DFT results

With SevenNet-l3i5 (machine-learned potential), we obtain for the (110) surface of galena (PbS) (Fm-3m) (12.5 Å film) a surface energy γ of 0.25 J/m2.
Calculations on the (110) surface plane of ReTe2 (Pa-3) (slab thickness = 6.9 Å) with PET-OMAD-S (machine-learned potential) yield a surface energy γ of 1.15 J/m2.
Calculations on the (110) surface of LiNiAl2 (Fm-3m) (8.3 Å film) with GGA-PBE yield a surface energy γ of 1.16 J/m2.
Experimentally, Al2O3 (phase not stated) has a mean surface energy of 0.905 J/m² (face). With r2SCAN+D4, we obtain for the (100) surface plane of theta-Al2O3 (slab thickness = 11.5 Å) (remark: doubtful: it includes the strain energy of another functional's geometry) a surface energy γ of 1.00 J/m2.
Calculations on the (010) surface plane of Sn8AuPd (C222) (slab thickness = 17.4 Å) with DFT-LDA (remark: doubtful: it includes the strain energy of another functional's geometry) yield a surface energy γ of 0.50 J/m2.
Calculations on the (111) surface plane of In3La (Pm-3m) (slab thickness = 10.9 Å) with DFT-LDA (remark: doubtful: it includes the strain energy of another functional's geometry) yield a surface energy γ of 0.88 J/m2.
With GGA-PBE, we obtain for the (010) surface plane of HgPb3SeTe3 (Amm2) (slab thickness = 6.1 Å) a surface energy γ of 0.38 J/m2.
Calculations on the (0001) surface of layered hexagonal AlN (P63/mmc) (12.6 Å film) with GGA-PBE yield a surface energy γ of 0.78 J/m2.
With vdW-DF-C09, we obtain for the (11-20) surface plane of ordered AlP0.5As0.5 (P3m1) (slab thickness = 9.9 Å) (remark: doubtful: it includes the strain energy of another functional's geometry) a surface energy γ of 0.98 J/m2.
When Ag (Fm-3m) is measured, the mean surface energy is 1.13 J/m² (solid-vapor). With GGA-PBE, we obtain for the (0001) surface plane of hcp Ag (slab thickness = 19.1 Å) a surface energy γ of 0.75 J/m2.
Calculations on the (110) surface of TiNiCuZn (P4mm) (8.6 Å film) with GGA-PBE yield a surface energy γ of 1.34 J/m2.
With GGA-PBEsol, we obtain for the (110) surface plane of half-Heusler NiLuSb (F-43m) (slab thickness = 10.9 Å) a surface energy γ of 1.53 J/m2.
With SevenNet-l3i5+D3(BJ) (machine-learned potential), we obtain for the (11-20) surface plane of GaInPAs (R3m) (slab thickness = 4.1 Å) a surface energy γ of 0.69 J/m2.
Calculations on the (100) surface plane of AlGaInAs3 (Imm2) (slab thickness = 10.3 Å) with GGA-PBEsol yield a surface energy γ of 0.67 J/m2.
With r²SCAN, we obtain for the (110) surface plane of pyrite-type IrO2 (slab thickness = 5.2 Å) (remark: doubtful: the cells may differ in a second way, such as a distortion that only some of them made, so their differences needn't come from the stated change) a surface energy γ of 2.18 J/m2.
Experimentally, Sn (I41/amd) has a mean surface energy of 0.68 J/m² (at the melting point). With DFT-LDA, we obtain for the (110) surface plane of β-Sn (slab thickness = 6.3 Å) (remark: doubtful: it includes the strain energy of another functional's geometry) a surface energy γ of 0.79 J/m2.
Calculations on the (100) surface plane of WTaSi4 (C2/m) (slab thickness = 12.0 Å) with PET-MAD-S 1.6 (machine-learned potential) yield a surface energy γ of 2.04 J/m2.
Calculations on the (010) surface plane of monoclinic NaOH (P21/m) (slab thickness = 8.4 Å) with r2SCAN+D3(BJ) (remark: doubtful: it includes the strain energy of another functional's geometry) yield a surface energy γ of 0.66 J/m2.
With GGA-PBE, we obtain for the (001) surface of NaBiO2 (C2/c) (4.8 Å film) a surface energy γ of 0.25 J/m2.
With PBEsol+D3(BJ), we obtain for the (11-20) surface plane of α-NaFeO2-type BiKS2 (slab thickness = 6.2 Å) a surface energy γ of 0.89 J/m2.
With vdW-DF-cx, we obtain for the (010) surface plane of ordered Hf0.5Ti0.5O2 (Pc) (slab thickness = 4.7 Å) (remark: doubtful: it includes the strain energy of another functional's geometry) a surface energy γ of 1.20 J/m2.
Calculations on the (100) surface of CsTlP2S6 (Imm2) (7.1 Å film) with GGA-PBE (remark: doubtful: it includes the strain energy of another functional's geometry) yield a surface energy γ of 0.08 J/m2.
With GGA-PBEsol, we obtain for the (010) surface plane of PdPTe (Cm) (slab thickness = 7.3 Å) (remark: doubtful: it includes the strain energy of another functional's geometry) a surface energy γ of 0.75 J/m2.
With GGA-PBE, we obtain for the (11-20) surface plane of YKS2 (R-3m) (slab thickness = 8.1 Å) a surface energy γ of 0.62 J/m2.